When Si2Se (Pmmn) (orbitals: Se Si) is calculated with r²SCAN+D4, the E_exf is 22.0 meV/Å², the relative Se-s weight at the valence band edge of the isolated layer is 0.00 %, the Se p-orbital character of the VBM in the freestanding monolayer is 82 %, the relative Si-s weight at the valence band edge of the isolated layer is 0.00 %, the Si p-orbital character of the VBM in the freestanding monolayer is 16 % and the proportion of selenium s states at the bottom of the conduction band of a free-standing single layer is 5 %. When MoCu2Br6 (R-3) is calculated with r²SCAN+rVV10, the E_exf is 17.7 meV/Å². We ran r²SCAN+rVV10 on TcCo2Te4 (C2/m) and found that its E_exf is 23.1 meV/Å². We ran r²SCAN+rVV10 on TaFeSe3 (P21/m) and found that its E_exf is 20.62 meV/Å².